Simulation summary

At the r2SCAN level, an interstitial Cu impurity in hydrogenated silicon carbonitride dielectric (amorphous SiCN:H, [H] = 21 at.%) (charge: +1, configurational average over supercells) (remark: the glass is a bond-switching model; the guest binds to a flaw of the glass in some cells) shows a Bader charge of Cu (at the start of migration) of 0.54 e, a net spin moment (at the start of migration) of 0.0 μB, a distance from Cu to its nearest atom (at the start of migration) of 2.00 Å and a strain energy of the glass (at the start of migration) of 0.05 eV.

According to r²SCAN on r²SCAN+rVV10 geometries, a surface Cu atom (bonded to 9 Cu, and to Si of the adsorbate; level with the adsorbate-free surface's top heavy atom) beside intact adsorbed SiF3 on adsorbate-free Cu (111) facet (surface concentration Γ = 1.14 nm⁻²) has a Bader charge of Cu (ground state) of -0.23 e and a Bader charge of Cu (with the core hole, counting its charge) of 0.32 e.